Computed values

PBEsol ΔSCF on HSE06 geometries run on amorphous Al₂O₃ film on amorphous SiO₂, O atom (bonded to 3 Al at 1.76 to 1.81 Å; 3.2 Å from the defect's centre; 0.3 Å into the amorphous Al2O3 from the interface) at interstitial H (charge +1; 1.5 Å into the amorphous SiO2 from the interface) in a stack (remark: atoms' shifts narrowly missed their lab check; one small model of the interface; includes a wider rearrangement of the stack) finished: final-state (screening) part of the O 1s shift (relative to the same atom without the defect) = 0.03 eV
PBEsol ΔSCF on HSE06 geometries run on SiO₂ on (1-100)-oriented SiC (4H polytype), O atom (bonded to 3 Si at 1.72 to 1.84 Å; 4.8 Å from the defect's centre; 5.9 Å into the amorphous SiO2 from the other interface) at an O vacancy (charge +2; 4.6 Å into the amorphous SiO2 from the interface) in a stack (remark: atoms' shifts narrowly missed their lab check; one small model of the interface; atoms move off their sites) finished: final-state (screening) part of the O 1s shift (relative to the same atom without the defect) = -0.41 eV
PBEsol ΔSCF on HSE06 geometries run on amorphous SiO₂ film on amorphous InGaZnO₄, O atom (bonded to 2 Zn at 1.98 to 2.00 Å and 2 In at 2.19 Å; 2.7 Å from the defect's centre; 6.4 Å into the amorphous InGaZnO4 from the interface) at interstitial O (charge -2; 4.4 Å into the amorphous InGaZnO4 from the interface) in a stack (remark: atoms' shifts narrowly missed their lab check; one small model of the interface; atoms move off their sites) finished: final-state (screening) part of the O 1s shift (relative to the same atom without the defect) = 0.03 eV
PBEsol ΔSCF on HSE06+D3(BJ) geometries run on single-layer MoS₂ with an amorphous Al₂O₃ overlayer, O atom (bonded to 2 Al at 1.71 to 1.72 Å with an angle of 116°; 0.0 Å from the defect's centre; 1.1 Å into the amorphous Al2O3 from the interface) at an O dangling bond (backed by two Al) (charge -1; 1.1 Å into the amorphous Al2O3 from the interface) in a stack (remark: atoms' shifts narrowly missed their lab check; one small model of the interface; includes a wider rearrangement of the stack) finished: final-state (screening) part of the O 1s shift (relative to the mean line inside the amorphous Al2O3 without the defect) = -0.45 eV
r²SCAN ΔSCF on r²SCAN+rVV10 geometries run on hydroxylated wurtzite ZnO(0001), with 5.6 bridging OH per nm², surface O atom (bonded to Zn, and to Si of the adsorbate; accepting an H bond from O; 0.6 Å above the adsorbate-free surface's top heavy atom) beside reacted SiH2I2 (split into SiH2 (on O) and 2 × I (on Zn)), coverage 0.92 per nm² (remark: its lab check passed, but had no case like this; the slab has an unscreened polarization field; other products may be lower) finished: final-state (screening) part of the O 1s shift (relative to the substrate's own line) = 0.91 eV